According to r2SCAN+rVV10, LaAs$_2$ (lanthanum arsenide) (space group #14) has a m$_e$* at 19° from the (100) plane normal of 0.27 m_0, an electron effective mass m$_e$* along the b direction of 0.50 m_0 and an effective mass m$_n$* for electrons 19° away from the c axis of 1.2 m_0. At the DFT (r2SCAN) level, Sb4O7 (space group P-1) shows an effective mass m$_n$* for electrons 19° away from the c axis of 0.80 m_0, an electron effective mass along a direction 21° from [11$\bar{1}$] of 0.89 m_0 and a m$_e$* at 15° from the (100) plane normal of 1.6 m_0.